Computed values

Lu [P63/mmc], P = 8 GPa | r2SCAN meta-GGA | ρλ along the c-axis 5.399 10⁻¹⁶ Ω m²
BrO3Rb [R3m], (0001) in-plane biaxial strain of +1% | DFT (PBEsol) | average volume per atom 17.8 A^3/atom
rock-salt NaBr [Fm-3m] | PET-OMAD-S (machine-learned potential) | G_Hill 12.31 GPa | VRH-averaged elastic modulus E 30.83 GPa | single-crystal elastic constant C11 44.70 GPa | single-crystal elastic constant C12 8.74 GPa | single-crystal elastic constant C44 9.52 GPa | highest phonon frequency at q = 0 for the cell used in the calculation 149.9 cm⁻¹; vs experiment: shear modulus 11 GPa (cubic, 293 K, polycrystal average from single-crystal data), Young's modulus 28 GPa (cubic, 293 K, polycrystalline average calculated from single-crystal elastic data), C11 39.7 GPa (cubic, single crystal, 300 K), C12 9.86 GPa (NaCl type, single crystal, 4.2 K), C44 9.7 GPa (rock-salt, single crystal, 293 K)
K2Te [Fm-3m], +1% biaxial strain in the (001) plane | HSE06 hybrid DFT | calculated VBM–CBM gap 2.86 eV
Ti [P6/mmm], P = 8 GPa | r2SCAN meta-GGA | lowest optical phonon frequency at Γ (imaginary shown as negative) 159.7 cm⁻¹ | ρph(300 K) in the ab plane 48.30 μΩ-cm | 300 K lattice-scattering resistivity along c 46.66 μΩ-cm | electron-phonon coupling strength λ 0.441 | electron mean free path at 300 K 3.472 nm; vs experiment: Ti (P63/mmc) at ambient pressure: electron–phonon coupling constant 0.38 (empirical, from tunnelling, Tc and specific heat); Ti (hexagonal, P63/mmc) at ambient pressure: resistivity 48 μΩ cm (single crystal, along c, 298 K); Ti (α, hexagonal close-packed, P63/mmc) at ambient pressure: resistivity 45.35 μΩ cm (single crystal, in the basal plane, 298 K)
LuAsO4 [I41/amd], on the lattice of LuVO4 | PBE0 | calculated minimum direct band gap 6.429 eV
C2HfMo [P-4m2] | r2SCAN meta-GGA | average volume per atom 14.1 A^3/atom
3C-GaP, P = 0.5 GPa | DFT (PBEsol) | lattice parameter a 5.429 Å | mass per unit volume 4.180 g cm⁻³ | mean NN distance 2.351 Å | shortest Ga–neighbor distance in the first coordination shell 2.351 Å | distance from Ga to its farthest first-shell neighbor 2.351 Å | volume strain εV -0.569 %; vs experiment: GaP (F-43m) at ambient pressure: a = 5.45 Å (300 K), density 4.13 g/cm³ (theoretical density)